Simulation summary

When C<sub>8</sub>H<sub>9</sub>NSe [#2] is calculated with HISS, the calculated min. direct gap is 3.422 eV.
We ran r²SCAN0 on RbAlS2 [C2/c] and found that its calculated min. direct gap is 5.380 eV and its median optical excitation energy is 9.327 eV.
When calcium magnesium lanthanum oxide (CaMgLa<sub>2</sub>O<sub>5</sub>) [#71] is calculated with DFT-HSE06, the calculated min. direct gap is 4.339 eV.
We ran M11 on lanthanum yttrium scandium oxide (La<sub>3</sub>Y<sub>2</sub>ScO<sub>9</sub>) [#156] and found that its calculated min. direct gap is 10.27 eV.